crystal; system; method; remark; total energy minus that of the bulk rutile (P42/mnm) phase [meV per cation]
free-standing rutile (P42/mnm) TiO2(110) slab with 4 cation layers; in-plane cell optimized, areas taken as A_0 (as cut), no surface passivation; PBEsol on r²SCAN+rVV10 geometries; "not checked against measurements; these methods wrongly put other TiO2 phases below rutile"; 151.7